DFT results

With r2SCAN+rVV10, we obtain for orthorhombic Bi2GeO5 in No. 62 a ΔHf of -1.50 eV per atom.
With HSE06+D3, we obtain for rhombohedral aluminum monotelluride in No. 160 a calculated band gap of 1.16 eV.
With HSE06, we obtain for tetragonal LiGaPo2 in No. 122 a calculated band gap of 1.39 eV.
Calculations on monoclinic Ag2CdSiTeSe3 in No. 8 with Boltzmann equation in the hybrid HSE06 yield a proportion of κ_lat carried by interband phonon tunnelling at 300 K in HSE06 of 11.77 %, a lattice thermal conductivity anisotropy ratio κ_max/κ_min at 300 K (BTE, HSE06) of 1.15, a lattice thermal conductivity along the least conductive direction at 300 K (BTE, HSE06) of 0.80 W/(m·K), a mean phonon Γ/ω (HSE06, 300 K) of 5.1 % and a mean phonon thermal conductivity at 300 K from Boltzmann transport with the HSE06 hybrid functional of 0.87 W/(m·K).